Simulation summary

Q: What does rev-vdW-DF2 give for Ni₂CuAl intermetallic (I4/mmm, no. 139) (-0.5% biaxial strain parallel to (001))?
A: The volume is 11.4 Å³ per atom.

Q: What does HSE06 hybrid DFT give for Y₂Ni₂Te (yttrium nickel telluride) (P6̄m2, no. 187)?
A: The energy of formation is -0.85 eV per atom.